We ran PET-OMat-S (machine-learned potential) on the cadmium mercury sulfide CdHgS$_{2}$ [Pmc2$_{1}$, No. 26] and found that its E$_{form}$ is -0.38 eV/atom.

We ran DFT (r2SCAN) on the lead tin selenide Pb$_{6}$SnSe$_{7}$ [I4/mmm, No. 139] and found that its density is 7.784 g/cm^3, its ⟨d$_{NN}$⟩ is 3.059 angstrom, its a is 4.354 angstrom, its cell length c is 43.10 angstrom and its Sn-site bond length averaged over the 6 nearest neighbours is 3.058 angstrom.

When the lithium silver aluminum oxide LiAg$_{2}$Al$_{3}$O$_{6}$ [C2/m, No. 12] is calculated with DFT (r2SCAN), the orientationally averaged effective hole mass (harmonic average) is 1.616 m₀.

When As1 Sb2 Sc4 Te1 [Cmmm, No. 65] is calculated with optB88-vdW, the near-Fermi-level density of states (DOS, window half-width ≈ 0.2 eV) is 0.349 states/eV per atom.